DFT results

amorphous phase of InGaZnO4, reaction In-O + H2S → In-SH + H-O of one molecule with one In-O bond, at one 2.23 Å bond picked for a low transition state, with the attacked In bonded to 6 O, and the leaving O to 1 Ga, 2 Zn and 1 In at angles of 95°, 123° and 126° to the bond, before the molecule comes; r²SCAN+rVV10 (remark: a learned potential made the glass); net charge on the attacked In by Bader partitioning: 1.93 e; Bader charge of the leaving oxygen: -1.30 e